DFT (r2SCAN) predicts that orthorhombic La2CoPt3Ge4 in C222 has a density of states within about 0.4 eV of the Fermi level of 0.482 states/eV per atom, a spin polarisation near the Fermi level of -4.09 % and a largest spin moment on one atom of 1.515 μB.

hybrid DFT (HSE06) predicts that a neutral missing platinum atom in tetragonal PtCu2Al in I-4m2 (32-atom cell) has a density of states within about 0.4 eV of the Fermi level of 0.278 states/eV per atom.

PET-OMat-S (machine-learned potential) predicts that cubic ScHfIrCo in F-43m has a shear modulus (Hill average) of 69.97 GPa, a Young's modulus (Hill average) of 182.5 GPa, an elastic constant C11 of 242.6 GPa, an elastic constant C12 of 111.5 GPa, an elastic constant C44 of 73.10 GPa and a Poisson's ratio (Hill average) of 0.304.

DFT (r2SCAN) gives Ti5In3 in P63/mcm a lattice constant a of 8.058 Å and a lattice constant c of 5.442 Å.

hybrid DFT (HSE06) predicts that a neutral missing phosphorus atom (site 1 of 2) in orthorhombic In8P5As2Sb in Amm2 (32-atom cell) has a theoretical gap between filled and empty levels of 0.000 eV.

DD-r²SCANH predicts that sulfur on the oxygen site (site 5 of 7) in monoclinic Zn3Mo2O9 in P21/m (1 in 36) (remark: doubtful: the step to a band edge, which was taken from another method's bands, may not hold here) has a theoretical widest gap near the Fermi level of 5.296 eV and a theoretical gap between filled and empty levels of 5.296 eV.

DFT (r2SCAN) gives Ge substituting for C (next to 3 Mo and 3 Zr) in Zr2TiMoC4 in R3m (1 in 16) (remark: doubtful: the cell, or its vacuum, may be too small for this result) a density of states within about 0.4 eV of the Fermi level of 0.206 states/eV per atom.

hybrid DFT (HSE06) predicts that the orthorhombic TaNi5(100) surface in Cmmm (3.6 Å film) has a work function of 4.6 eV.

DFT (LDA) predicts that the tetragonal AgSn4(101) surface in P4/nbm (4.4 Å film) (remark: doubtful: it includes the strain energy of another functional's geometry) has a surface energy of 0.6 J/m².

DFT (LDA) predicts that monoclinic PdF5 in C2/c has a density of states within about 0.4 eV of the Fermi level of 0.898 states/eV per atom.

hybrid DFT (HSE06) gives tetragonal PdPtNi2GeTi in P4mm (remark: doubtful: the average over energy may be far from the value at the Fermi level itself, and can even change the other way) a density of states within about 0.4 eV of the Fermi level of 0.289 states/eV per atom.

DFT (PBEsol) predicts that orthorhombic RbSr2TaO5 in Immm has a volume of 16 Å³ per atom.

hybrid DFT (HSE06) predicts that orthorhombic CaAuAl in Pnma has a density of states within about 0.4 eV of the Fermi level of 0.341 states/eV per atom.

hybrid DFT (HSE06) gives a neutral O vacancy (next to 3 Mo) in Ni2Mo3O8 in P63mc (26-atom cell) a mean outward shift of the defect site's first shell of neighbours of -0.015 Å and a largest shift of a host atom of 0.063 Å.

DFT (r2SCAN) predicts that the rhombohedral In3Al2PSb4(11-20) surface in R3m (6.6 Å film) has an ionization energy of 5.1 eV.

DFT (r2SCAN) gives a (100) slab of CaScTaIr2 (about 9 Å thick, with Ru for the outermost Ir) a theoretical band gap of 0.0 eV.

DFT (r2SCAN) gives a neutral phosphorus-on-arsenic antisite (site 4 of 4) in triclinic InGa6P3As4 in P1 (28-atom cell) a mean outward shift of the defect site's first shell of neighbours of -0.061 Å and a largest shift of a host atom of 0.064 Å.

r²SCAN+rVV10+SOC predicts that a 2D sheet of monoclinic PtVMoSe6 in Cm (2 layers) has a work function of 5.7 eV.

HISS gives the orthorhombic ZnSiO3(010) surface in Pnc2 (14.4 Å film) an ionization energy of 8.5 eV.

revTPSS predicts that the orthorhombic ordered InP0.5As0.5(110) surface in Pmn21 (8.2 Å film) has an electron affinity of 4.0 eV.

hybrid DFT (HSE06) gives a neutral indium-on-gallium antisite in monoclinic In2Ga2S3Se3 in C2 (30-atom cell, from the pure elements) (remark: doubtful: it includes the strain energy of another functional's geometry) a formation energy of -0.2 eV.

DFT (PBEsol) gives orthorhombic MgCd3Te2Se2 in Cmm2 a hole mass (harmonic mean over directions) of 0.216 m_e, a shear modulus (Hill average) of 13.92 GPa, a Young's modulus (Hill average) of 37.81 GPa, a highest zone-centre vibration of the computed cell of 271.2 cm⁻¹, an energy of mixing from MgCd3Te4 and MgCd3Se4 in the P-43m structure of 13.72 meV/atom and a Poisson's ratio (Hill average) of 0.358.

DFT (r2SCAN) gives the (11-20) surface of wurtzite AlAs in P63mc (6.0 Å film) an ionization energy of 5.7 eV. As measured, AlAs (F-43m) has an ionisation energy of 6 eV.

DFT (r2SCAN) gives the orthorhombic CoGe(100) surface in Pnma (13.4 Å film) a work function of 4.8 eV.